Calculated properties

Q: What does r²SCAN+D3(BJ) give for tetragonal Sc5Ag4Al (space group P4/mmm)?
A: The density of states N(E) averaged over approximately EF ± 0.4 eV is 0.782 states/eV per atom.

Q: What does DFT-HSE06 give for Ag substituting for In in wolframite-type InVO4 (space group P2/c) (1 in 4) (remark: doubtful: it includes the strain energy of another functional's geometry)?
A: The energy of substitution is 6.07 eV.

Q: What does EAM (force field) give for orthorhombic CoCu2Pd6 (space group Immm)?
A: The Hill-averaged shear modulus GH is 51.44 GPa, the VRH-averaged elastic modulus E is 140.9 GPa, the ω_max(Γ) of the simulation cell is 212.5 cm-1, the enthalpy of mixing ΔH_mix from the I4/mmm end members CoPd8 and CoCu8 is -8.824 meV per atom, the Poisson's ratio from the Hill-averaged bulk and shear moduli is 0.370 and the aggregate compressional wave velocity VP is 4.758 km/s.

Task: estimate the DFT-r2SCAN result for a neutral In vacancy defect (VIn) (site 2 of 2) in trigonal In2GaN3 (space group P31m) (36-atom cell).
Answer: net magnetic moment of the simulation cell (spin only) 3.001 Bohr magnetons and maximum site-projected spin moment 0.542 Bohr magnetons

Q: What does TM give for a substitutional Ru impurity at the In site (RuIn) in fluorite-type PtIn2 (1 in 16) (remark: doubtful: it includes the strain energy of another functional's geometry)?
A: The energy of substitution is 2.08 eV.

Q: What does HISS give for the (100) face of orthorhombic VRh (space group Cmmm) (11.5 Å film)?
A: The vacuum work function is 4.56 eV.

Q: What does DFT-r2SCAN give for the (010) surface of CoIn2 (space group Fddd) (4.7 Å film)?
A: The density of states N(E) averaged over approximately EF ± 0.2 eV is 0.533 states/eV per atom, the spin polarization near the Fermi level is -14.76 % and the maximum site-projected spin moment is 1.651 Bohr magnetons.

Task: estimate the DFT-PBEsol result for MoRhPt (space group I4mm).
Answer: average volume per atom 14.5 A^3/atom